DFT results

| Crystal | Case | Functional | Remark | Bond length F-Al [Å] |
|---|---|---|---|---|
| AlN(0001), with three F for every four top Al atoms | surface F atom (bonded to Al; 0.1 Å below the adsorbate-free surface's top heavy atom; one of 6 alike) beside intact adsorbed SiMe3(NMe2), coverage 1.00 per nm² | r²SCAN+rVV10 | the slab has an unscreened polarization field; a bond of the surface opens | 1.66 |